First-principles data

Calculations on Ge1 Rh3 Zr4 (space group #6) with r2SCAN meta-GGA yield a mean imaginary part of the interband dielectric function from 800 to 2500 nm of 44. Calculations on Br6 K1 Ti1 V1 (space group #15) with r²SCAN+U+rVV10 shifted to the HSE06 gap yield a static refractive index n(0) of 1.87, an electronic dielectric constant of 3.49, a n at 589 nm of 2.00, a long-wavelength birefringence of 0.055, a birefringence at 589 nm of 0.145 and a direct absorption edge (α = 1 μm⁻¹) of 2.21 eV. Calculations on MnFe2Ti3(PO4)6 (space group P1) with r²SCAN+U shifted to the HSE06 gap yield a computed onset–gap separation (E_onset − E_gap) of 0.31 eV, a direct absorption edge (α = 10 μm⁻¹) of 4.41 eV, an optical absorption coefficient for vertical transitions at a wavelength of 589 nm of 0.00 per μm and an ideal solar cell efficiency η (thickness L = 0.5 μm, direct absorption) of 9.6 %. Calculations on Al2 Ba1 Ge1 S6 (space group #1) with r2SCAN meta-GGA yield an elastic constant C11 of 73.3 GPa, an elastic constant C12 of 21.2 GPa, an elastic constant C13 of 12.5 GPa, an elastic constant C22 of 70.4 GPa, an elastic constant C23 of 21.4 GPa and an elastic constant C33 of 71.5 GPa.